Calculated properties

compound; symmetry; method; result
ordered Cd₀.₆Hg₀.₄S; No. 44; evGW@r2SCAN; calculated E_g 1.16 eV
Ir₅CoNi₂; No. 139; MS2; "mean density of states in a window of roughly ±0.2 eV centred on E_F 1.163 states/eV per atom; spin polarization near E_F 17.66 %; largest local spin magnetic moment μ_spin 1.736 μ_B"